- low-density amorphous InGaZnO4 (5.24 g/cm³), O atom (neighbours Zn at 1.95 Å (which has 4 O), Zn at 1.96 Å (3 O), Zn at 2.05 Å (3 O), In at 2.13 Å (5 O); 3.35 Å from the defect) at an O vacancy (charge 0; the missing O was bonded to 1 In and 2 Zn; nearest metals Zn at 1.6 Å, In at 1.8 Å, Zn at 2.1 Å, Zn at 3.8 Å and In at 4.0 Å): r2SCAN (remark: not checked against measurements; a learned potential made the glass; with the core hole its sign may differ) initial-state O 1s binding-energy shift (relative to its element's mean in the defect-free film) 0.32 eV, initial-state O 1s binding-energy shift (relative to the same atom without the defect) 0.42 eV